DFT results

With r2SCAN, we obtain for Pt3HgCd2 (Cmmm) a volume per atom of 17.2 Å^3/atom. Calculations on Zr3Cu5 (No. 42) with r2SCAN yield a volume per atom of 15.9 Å^3/atom. Calculations on HoNiPb5 (No. 12) with r2SCAN yield a volume per atom of 26.8 Å^3/atom. With r2SCAN+rVV10, we obtain for Zn3AlAs3 (P63mc) a volume per atom of 20.7 Å^3/atom. With r2SCAN+rVV10, we obtain for RuSiO5 (No. 4) a volume per atom of 12.1 Å^3/atom. Calculations on Hf3V2O8 (No. 13) with HSE06 yield a volume per atom of 11.8 Å^3/atom. With r2SCAN, we obtain for Au2ScRuO6 (No. 1) a volume per atom of 13.2 Å^3/atom. With r2SCAN, we obtain for ZrMo2N4 (No. 71) a volume per atom of 10.7 Å^3/atom. With r2SCAN+U, we obtain for BaSr3Bi2Fe2O12 (P1) a volume per atom of 13.5 Å^3/atom. Calculations on ZrTa2O6 (No. 14) with HSE06 yield a volume per atom of 11.9 Å^3/atom. With r2SCAN, we obtain for Ba2Sb2O5 (No. 62) a volume per atom of 20.9 Å^3/atom. Calculations on Ba3RuO5 (No. 12) with r2SCAN yield a volume per atom of 16.7 Å^3/atom. With r2SCAN+rVV10, we obtain for HgGa6GeAs8 (No. 216) a volume per atom of 23.3 Å^3/atom. With r2SCAN+rVV10, we obtain for La2SiN2S2 (No. 2) a volume per atom of 19.5 Å^3/atom. With r2SCAN, we obtain for RuNb2O6 (No. 60) a volume per atom of 11.2 Å^3/atom. With r2SCAN, we obtain for Mn6PbSn (P-6m2) a volume per atom of 17.4 Å^3/atom.